First-principles data

Q: What does r2SCAN meta-GGA give for V3PN (Cmcm)?
A: The net magnetic moment is 0.00 μB/atom.

Task: estimate the r2SCAN meta-GGA result for AgAsO2 (C2).
Answer: shear modulus 17 GPa and Young's modulus 45 GPa

Task: estimate the r2SCAN meta-GGA result for monoclinic C5V6 (C2/m).
Answer: phonon-limited resistivity at 300 K along the best direction 25.39 μΩ cm

Task: estimate the r2SCAN+U result for CoO10P2Ti2 (P21/c).
Answer: volume 11.6 Å³/atom

Task: estimate the Boltzmann equation in r2SCAN result for β-sodium gallate.
Answer: share of the lattice thermal conductivity that is tunnelling between modes at 300 K by the Boltzmann equation in r2SCAN 4.00 %, ratio of the best direction's lattice thermal conductivity to the worst's at 300 K by the Boltzmann equation in r2SCAN 1.32, lattice thermal conductivity in its worst direction at 300 K by the Boltzmann equation in r2SCAN 7.97 W/(m K), mean width of the phonons, as a share of their frequency, at 300 K by the Boltzmann equation in r2SCAN 1.80 % and mean lattice thermal conductivity in r2SCAN at 300 K 9.4 W/(m K)

Task: estimate the r2SCAN meta-GGA result for S3Y4Zn (I4/mmm).
Answer: net magnetic moment 0.00 μB/atom

Task: estimate the r2SCAN with independent particles and HSE06's gap, at long wavelengths result for Zn2SnO4 (R-3).
Answer: long-wave birefringence by independent particles 0.023 and long-wave refractive index by independent particles 1.89
When Zn2SnO4 (Fd-3m) is measured, the refractive index is 2.

Task: estimate the HSE06 hybrid DFT result for InNaSn2 (P212121).
Answer: calculated band gap 0.50 eV

Q: What does GW (G₀W₀@r2SCAN) give for Al2O7Si2 (C2/c)?
A: The calculated band gap is 8.85 eV.

Q: What does r2SCAN+rVV10 give for CsSe3Te (P21/c)?
A: The density is 4.92 g/cm³, the energy above competing phases is -19 meV/atom and the cohesive energy is 2.85 eV/atom.

Q: What does r2SCAN meta-GGA give for Al12Mo (Im-3)?
A: The formation energy is -0.11 eV/atom.

Task: estimate the r2SCAN meta-GGA result for a BNbTi(010) slab (Cmcm).
Answer: surface energy 2.21 J/m2